Calculated properties

DFT (r2SCAN) predicts that the (100) surface of Y5PtSe4 in I4/mmm (6.0 Å film) has a surface energy of 1.09 J/m^2.

CHGNet 0.3.0 (machine-learned potential) gives the (101) MnFe2F8 surface in #121 (13.0 Å thick) (remark: not the ground state) a surface energy of 0.42 J/m^2.

DFT-PBEsol predicts that the (100) Ca6GaAl surface in #139 (10.5 Å thick) has a surface energy of 0.60 J/m^2.

hybrid DFT (HSE06) predicts that the (11-20) AlGeO3 surface in #162 (9.7 Å thick) has a surface energy of 1.52 J/m^2.

DFT-PBEsol gives the (010) ZrCoSi surface in #11 (3.8 Å thick) a surface energy of 2.47 J/m^2.

DFT-PBEsol predicts that the (001) surface plane of SrTeO4 (strontium tellurate) in #60 (7.6 Å thick) has a surface energy of 0.86 J/m^2.

DFT-PBEsol predicts that the (100) LaPtAuAl2 surface in #129 (8.7 Å thick) has a surface energy of 1.32 J/m^2.

DFT (r2SCAN) predicts that the (010) Pb4SnSe4Te surface in #8 (6.5 Å thick) has a surface energy of 0.43 J/m^2.